Simulation summary

* insertion of SiFCl into the H3Si–NH2 bond: CCSD(T) at the basis limit ΔE‡_ins 15.13 kJ mol⁻¹, reaction energy E_rxn -163.27 kJ mol⁻¹
* oxygen on a monolayer of Al on Ir on Al(111): r2SCAN (VASP, free layers: 4, k points: 16, layers: 7) adsorption energy of oxygen at a coverage of 1/4 ML -4.84 eV, adsorption-induced work-function shift ΔΦ at θ = 1/4 ML 0.18 eV
* Si hopping along Si¹⁺-O-Si⁴⁺ at a Si(110)/SiO2 interface, model A (across 28: Si-O-Si 150°) at +1.7% strain: HSE06 (VASP, on a learned potential's structure) reaction energy of the hop 1.13 eV
* substitutional Se on Si site 2 (2 Ti and 3 Si neighbors) in layer 2 of the a-Ti0.50Si0.50/Si interface (sample 14): r2SCAN (VASP, relaxed, force limit: 0.015, k points: 3) segregation energy relative to the bulk -1.45 eV, ΔΦBn 0.165 eV, ΔV (doped − undoped) -6.36 Å^3
* (10-11) GB in Ru with O substituting for Ru at the site of small Voronoi volume: r2SCAN (VASP, on a learned potential's structure, mesh ang: 45) segregation energy normalised per defect -1.35 eV, specific grain-boundary energy -1.07 J m-2
* a Σ17(410) grain boundary in Cu with O for its roomy atom: r2SCAN (our DFT code, on a learned potential's structure, coarse mesh) segregation energy normalised per defect -1.06 eV
* -2%-strained tantalum (110) surface with adsorbed O atoms: HSE06 (our DFT code, free layers: 2, k points: 12, layers: 4) adsorption energy of oxygen at a coverage of 1/4 ML -5.06 eV, adsorption-induced work-function shift ΔΦ at θ = 1/4 ML -0.52 eV
* B for Ge in plane 3 (site 2, with 4 Ge as neighbours) at a contact of amorphous Ti0.50Ge0.50 on Ge, sample 1: HSE06 (our DFT code, unrelaxed, k points: 2) segregation energy relative to the bulk -0.13 eV, ΔΦBn 0.490 eV